{"compound": "KIF", "space_group": "I4/mmm", "method": "r²SCAN", "ρ [g cm⁻³]": 3.687, "mean NN distance [Å]": 2.584, "cell parameter a [Å]": 4.025, "lattice parameter c [Å]": 20.58, "K-site bond length averaged over the 5 nearest neighbours [Å]": 2.799}
{"compound": "Ba2C2Br", "space_group": "C2/c, #15", "method": "r²SCAN", "ρ [g cm⁻³]": 4.481, "mean NN distance [Å]": 2.300, "cell parameter a [Å]": 15.95, "lattice constant b [Å]": 4.634, "lattice parameter c [Å]": 7.760, "angle between the a and c axes of the conventional cell [deg]": 101.8}
{"compound": "UFeSn", "space_group": "P-62m, #189", "method": "PBEsol", "remark": "doubtful", "ρ [g cm⁻³]": 12.45, "mean NN distance [Å]": 2.717, "cell parameter a [Å]": 6.968, "lattice parameter c [Å]": 3.925, "Sn-site bond length averaged over the 6 nearest neighbours [Å]": 2.774}
{"compound": "LaNi2In", "space_group": "P6_3/mmc, #194", "method": "r²SCAN", "ρ [g cm⁻³]": 7.688, "mean NN distance [Å]": 2.649, "cell parameter a [Å]": 4.450, "lattice parameter c [Å]": 9.350, "minimum pair distance r_min around Ni sites [Å]": 2.606}
{"compound": "InSbTe4", "space_group": "P-1, #2", "method": "PBEsol", "ρ [g cm⁻³]": 6.889, "mean NN distance [Å]": 3.004, "cell parameter a [Å]": 9.299, "lattice constant b [Å]": 9.379, "lattice parameter c [Å]": 10.24, "average distance from the Te site to its first coordination shell [Å]": 3.038}
{"compound": "Na4NiO4", "space_group": "C2/m, #12", "method": "r²SCAN", "ρ [g cm⁻³]": 3.097, "mean NN distance [Å]": 2.029, "cell parameter a [Å]": 7.582, "lattice constant b [Å]": 5.698, "lattice parameter c [Å]": 5.449, "angle between the a and c axes of the conventional cell [deg]": 102.1}
{"compound": "AlVTa2O8", "space_group": "I-4, #82", "method": "r²SCAN", "ρ [g cm⁻³]": 7.959, "mean NN distance [Å]": 1.877, "cell parameter a [Å]": 4.836, "lattice parameter c [Å]": 10.13, "V-site bond length averaged over the 8 nearest neighbours [Å]": 2.231}
{"compound": "C17H22B10", "space_group": "P-1, #2", "system": "P = 0.5 GPa", "method": "rVV10", "ρ [g cm⁻³]": 1.302, "mean NN distance [Å]": 1.171, "shortest H nearest-neighbour distance [Å]": 1.086, "longest H bond length in the first coordination shell [Å]": 1.190}
{"compound": "NbTaGe", "space_group": "I4/mmm, #139", "method": "r²SCAN", "ρ [g cm⁻³]": 11.08, "mean NN distance [Å]": 2.668, "cell parameter a [Å]": 3.819, "lattice parameter c [Å]": 14.24, "Nb-site bond length averaged over the 5 nearest neighbours [Å]": 2.722}
{"compound": "CdBi2O6", "space_group": "C2/m, #12", "method": "r²SCAN", "ρ [g cm⁻³]": 8.900, "mean NN distance [Å]": 2.141, "cell parameter a [Å]": 12.73, "lattice constant b [Å]": 3.518, "lattice parameter c [Å]": 5.686, "angle between the a and c axes of the conventional cell [deg]": 113.4}
{"compound": "VW4S9Te", "space_group": "R3m", "method": "r2SCAN+D3(BJ)", "ρ [g cm⁻³]": 7.216, "mean NN distance [Å]": 2.419, "cell parameter a [Å]": 3.206, "lattice parameter c [Å]": 93.28, "V-site bond length averaged over the 6 nearest neighbours [Å]": 2.362}
{"compound": "TaNb5W4Al2", "space_group": "I4mm, #107", "method": "r²SCAN", "ρ [g cm⁻³]": 11.79, "mean NN distance [Å]": 2.779, "cell parameter a [Å]": 4.669, "lattice parameter c [Å]": 18.55, "Al-site bond length averaged over the 8 nearest neighbours [Å]": 2.796}
{"compound": "Y2Ni2In", "space_group": "Immm, #71", "method": "r²SCAN", "ρ [g cm⁻³]": 6.823, "mean NN distance [Å]": 2.650, "cell parameter a [Å]": 4.321, "lattice constant b [Å]": 5.640, "lattice parameter c [Å]": 8.188, "In-site bond length averaged over the 4 nearest neighbours [Å]": 2.715}
{"compound": "V2Mn3CoGe2", "space_group": "R3m, #160", "method": "PBEsol", "ρ [g cm⁻³]": 8.584, "mean NN distance [Å]": 2.425, "cell parameter a [Å]": 4.011, "lattice parameter c [Å]": 19.62, "Ge-site bond length averaged over the 8 nearest neighbours [Å]": 2.455}
{"compound": "Au9InSn2", "space_group": "P4/mmm, #123", "method": "PBEsol", "ρ [g cm⁻³]": 15.96, "mean NN distance [Å]": 2.947, "cell parameter a [Å]": 4.182, "lattice parameter c [Å]": 12.63, "Au-site bond length averaged over the 12 nearest neighbours [Å]": 2.964}
{"compound": "Rh8Cu", "space_group": "I4/mmm, #139", "method": "PBEsol", "ρ [g cm⁻³]": 12.25, "mean NN distance [Å]": 2.649, "cell parameter a [Å]": 7.984, "lattice parameter c [Å]": 3.771, "Cu-site bond length averaged over the 12 nearest neighbours [Å]": 2.670}